DFT results

At the r²SCAN+rVV10 level, IrTe6Br3 (space group R-3c) shows an electron mass (in the ab plane) of 0.76 m_e and an electron mass (along c) of 0.24 m_e. At the r²SCAN+U level, ferberite (FeWO4) (space group P2/c) shows an electron mass (along b) of 2.4 m_e, an electron mass (at 8° from the normal to the ab plane) of 3.8 m_e and an electron mass (at 8° from a) of 7.6 m_e. At the r²SCAN+rVV10 level, monoclinic C2H6OS (space group P2_1/c) shows an electron mass (at 2° from [101]) of 1.1 m_e and an electron mass (across that direction) of 0.89 m_e. According to r²SCAN+rVV10, TcO3F (space group P21/c) has an electron mass (at 7° from [101]) of 3.3 m_e, an electron mass (along b) of 5.0 m_e and an electron mass (at 19° from [10−1]) of 7.3 m_e. According to r²SCAN, zircon-type V2ThPbO8 (space group I-4m2) has an electron mass (in the ab plane) of 1.6 m_e and an electron mass (along c) of 1.5 m_e. According to r²SCAN+rVV10, monoclinic TiSrBaS4 (space group P2_1/m) has an electron mass (along b) of 0.98 m_e, an electron mass (along c) of 1.1 m_e and an electron mass (normal to the bc plane) of 14 m_e. At the r²SCAN+U level, Ba3MnFe2O8 (space group P-3m1) shows an electron mass (in the ab plane) of 2.0 m_e. At the r²SCAN level, monoclinic Pb2HgO6S (space group C2) shows an electron mass (at 9° from a) of 0.65 m_e, an electron mass (at 9° from the normal to the ab plane) of 1.2 m_e and an electron mass (along b) of 1.4 m_e. According to r²SCAN, rhombohedral AmRa2SbO6 (space group R-3m) has an electron mass (in the ab plane) of 3.1 m_e and an electron mass (along c) of 2.3 m_e. According to r²SCAN, trigonal PtAgLiCl6 (space group P-31c) has an electron mass (in the ab plane) of 3.5 m_e and an electron mass (along c) of 1.3 m_e. According to r²SCAN+rVV10, triclinic C14H20O2S (space group P1) has an electron mass (at 2° from a) of 3.0 m_e. According to r²SCAN+rVV10, KCaGeCl5 (space group C2/c) has an electron mass (at 13° from c) of 0.94 m_e, an electron mass (at 13° from the normal to the bc plane) of 3.8 m_e and an electron mass (along b) of 4.1 m_e. At the r²SCAN+rVV10 level, monoclinic Pa2InK3Te6 (space group C2/m) shows an electron mass (along b) of 7.6 m_e and an electron mass (at 11° from the normal to the ab plane) of 16 m_e. According to r²SCAN+rVV10, In3ThCl7 (space group Cm) has an electron mass (along b) of 0.41 m_e, an electron mass (normal to the ab plane) of 2.1 m_e and an electron mass (along a) of 3.0 m_e. According to r²SCAN+U, rhombohedral Ni3VSb2P6O24 (space group R3) has an electron mass (in the ab plane) of 3.5 m_e and an electron mass (along c) of 18 m_e. At the r²SCAN+rVV10 level, RbTl2InCl6 (space group R-3) shows an electron mass (in the ab plane) of 6.6 m_e and an electron mass (along c) of 3.5 m_e. At the r²SCAN+rVV10 level, Rb3La2NdTe6 (space group C2/m) shows an electron mass (along b) of 0.51 m_e, an electron mass (along a) of 0.52 m_e and an electron mass (normal to the ab plane) of 0.70 m_e. At the r²SCAN+U+rVV10 level, RbKCo2Cl8 (space group P-1) shows an electron mass (at 8° from c) of 18 m_e and an electron mass (at 8° from b) of 40 m_e. According to r²SCAN, orthorhombic HgCuCsF6 (space group Imma) has an electron mass (along a) of 1.1 m_e, an electron mass (along b) of 29 m_e and an electron mass (along c) of 33 m_e. According to r²SCAN, Sm2(SeO3)3 (space group P-1) has an electron mass (at 10° from [110]) of 1.7 m_e, an electron mass (at 7° from [10−1]) of 3.1 m_e and an electron mass (at 26° from [1−10]) of 4.5 m_e. According to r²SCAN+U, monoclinic SnCr2K2O6 (space group C2/m) has an electron mass (at 17° from a) of 1.8 m_e, an electron mass (along b) of 2.3 m_e and an electron mass (at 17° from the normal to the ab plane) of 4.8 m_e. According to r²SCAN+U, triclinic CoCaO3 (space group P-1) has an electron mass (at 21° from [10−1]) of 14 m_e, an electron mass (at 12° from [1−11]) of 25 m_e and an electron mass (at 20° from the normal to the ac plane) of 39 m_e. At the r²SCAN level, orthorhombic La2SrH8 (space group Immm) shows an electron mass (along a) of 0.82 m_e, an electron mass (along c) of 1.1 m_e and an electron mass (along b) of 1.8 m_e. At the r²SCAN level, tetragonal TiZnBi2O6 (space group I4mm) shows an electron mass (in the ab plane) of 0.34 m_e and an electron mass (along c) of 0.42 m_e.